LAK on r²SCAN geometries gives a Ga atom (bonded to 4 O at 1.84 to 1.90 Å) in amorphous gallium zinc oxide with an atomic Ga:Zn ratio of 1:1 (quenched, defect-free, sample ID 1) (remark: such values missed their lab check; a learned potential made the glass) a ⁷¹Ga quadrupole coupling constant (C_Q) of 7.3 MHz.
r²SCAN+rVV10 gives a gain peak (mostly the Si-H stretch of SiH bonded to two Si) in the infrared difference spectrum (after less before, reacting groups only, field normal to the surface, 20 cm-1 line width) of the step Cl* + H* → HCl(g) (with both atoms from the first of two neighbouring top atoms that aren't dimerised (SiH-Cl and SiH-H); each site atom also has an outer H) on (001) face of silicon (2×1 structure, rest of the surface covered with H) (2.4 nm² supercell) (remark: the product may have lower forms) an ω_harm of 2167 cm⁻¹.
r²SCAN + T-matrix and Boltzmann transport predicts that a Si substitutional on P (Si_P) in zinc-blende boron phosphide (F-43m) (defects of charge -1 at 1 × 10²⁰ cm⁻³, no scattering by free electrons or holes) (remark: this method missed its lab check on dopants that give free carriers; the change in the bonds probably reaches beyond the atoms calculated) has a phonon thermal conductivity at 200 K of 848 W m⁻¹ K⁻¹, a phonon thermal conductivity at 400 K of 299 W m⁻¹ K⁻¹ and a phonon thermal conductivity at 600 K of 182 W m⁻¹ K⁻¹.
r²SCAN+rVV10 predicts that the reaction La* + F* + H(Me2amd)(g) → La(Me2amd)* + HF(g) (Me2amd = N,N'-dimethylacetamidinate) at a top La atom (originally bonded to 9 F) on (0001)-oriented LaF3 surface (surface unit cell of 1.33 nm²) (remark: not checked against measurements) has a ΔE_uptake of the ligand of 0.91 eV.
DFT (r2SCAN) gives an O atom (bonded to 2 In and 2 Zn; 2.82 Å from the defect) at an O vacancy (charge +2; the missing O was bonded to 2 In and 1 Zn; nearest metals Zn at 2.0 Å, In at 2.0 Å, In at 2.6 Å, Ga at 3.1 Å and Ga at 3.2 Å) in amorphous InGaZnO4 generated with a cooling rate of 270 K/ps (remark: not checked against measurements; a learned potential made the glass; without the cell's charged background, about 0.2 eV higher per unit of positive charge; with the core hole its sign may differ) an initial-state O 1s core-level binding energy shift relative to the O average in the defect-free film of 0.02 eV and an initial-state ΔBE(O 1s) vs. the same atom without the defect of 0.56 eV.
CCSD(T)//ωB97X-D3(BJ) gives the gas-phase DEA channel SiH(NH2)2 + e⁻ → SiH(NH2) + NH2⁻ (remark: not checked against measurements) a thermochemical threshold at 0 K of 2.01 eV.
LAK on r²SCAN geometries gives InP (F-43m) with Se replacing 3.12% of the P atoms (6.1×10²⁰ cm⁻³) (neutral dopants in a periodic supercell, lattice constants fixed at the undoped r2SCAN+rVV10 values, without SOC) (remark: not checked against measurements; the sampled k-points may miss some valleys) an EF − EC of 0.840 eV.
ωB97M(2)//PBE0-D3(BJ) gives the gas-phase reaction SnCl4 + H2S → SnCl3(SH) + HCl (remark: not checked against measurements; the barrier from the reactants' complex may be much higher) a ΔH‡ (298 K), one step, relative to separated reactants of 81.5 kJ mol⁻¹.
DFT (r2SCAN) gives Sc-doped zinc-blende GaN (45.8% of cations replaced) (zero pressure, one Ga26Sc22N48 SQS) (remark: not checked against measurements) a ΔE relative to wurtzite of 80.5 meV per formula unit.
r²SCAN + a Boltzmann size-effect model gives tetragonal CaAg2Ge2 (I4/mmm) (single-crystalline, (111) top surface, I ∥ [1-10], specularity parameter p = 0 at all surfaces) (remark: not checked against measurements; its bulk resistivity comes from a calculation that missed its lab check) a thin-film resistivity at 295 K and 5 nm thickness of 33.3 μΩ-cm, a thin-film resistivity at 295 K and 10 nm thickness of 23.6 μΩ-cm and a thin-film resistivity at 295 K and 20 nm thickness of 18.5 μΩ-cm.
ωB97M-V/SMD//B3LYP-D4 gives the aqueous cleavage of the Si-O bond of SiF2-O in the ring SiF2O(SiH2O)4 (a cluster model of SiO2) by HF with H3O⁺ (extra explicit H2O: 3, etchant: 1 mol/L, preassociated, mechanism: associative) (remark: this method missed its lab check; in ωB97M-V/SMD it lies below a neighboring minimum, so is no barrier from that side) a ΔG(separated reactants → TS2) at 25 °C (H transfer) of 39.1 kJ mol⁻¹ and a free energy of the third transition state (Si-O bond breaking) with respect to the isolated reactants at 25 °C of 44.7 kJ mol⁻¹.
r²SCAN+rVV10 gives a 5-layer stack of MoS2 in AbA BcB CbC BaB AcA stacking (sites labeled bottom to top, uppercase for anions and lowercase for cations) an interlayer distance between the facing atomic planes of layers 1 and 2 from the bottom of 3.099 Å, an interlayer distance between the facing atomic planes of layers 2 and 3 from the bottom of 3.111 Å, an interlayer distance between the facing atomic planes of layers 3 and 4 from the bottom of 3.091 Å and an interlayer distance between the facing atomic planes of layers 4 and 5 from the bottom of 3.100 Å.